Computed values

* Ga2BAl3N6 (P31m), neutral Al-on-Ga antisite, 36-atom cell: GGA-PBEsol average outward relaxation of the first-neighbor shell around the defect -0.047 Å, displacement d$_{max}$ of the most displaced host atom 0.056 Å
* tetragonal strontium tungstate, neutral oxygen vacancy defect, vs. pure elements, 24 atoms/cell: GGA-PBE defect formation enthalpy ΔH$_{f}$ 5.38 eV
* monoclinic Ba$_{3}$SrMg$_{2}$P$_{3}$Cl$_{3}$ (Cm, monoclinic): r²SCAN (remark: doubtful: it includes the strain energy of another functional's geometry) mixing enthalpy with respect to C2/m Ba$_{4}$Mg$_{2}$P$_{3}$Cl$_{3}$ and C2/m Sr$_{4}$Mg$_{2}$P$_{3}$Cl$_{3}$ -7.193 meV/atom
* monoclinic Ti$_{5}$CN$_{4}$ (C2/m, monoclinic), neutral titanium vacancy defect (next to 1 C and 5 N), simulation box of 30 atoms: r²SCAN average outward relaxation of the first-neighbor shell around the defect 0.082 Å, displacement d$_{max}$ of the most displaced host atom 0.116 Å